Simulation summary

tetragonal Sc<sub>2</sub>IrCo [P4/mmm], P4/mmm atomic arrangement with 33% mixed pairs by PET-OMat-S (machine-learned potential) -> E − E(P4/mmm order, 67% unlike pairs) 9.234 meV per atom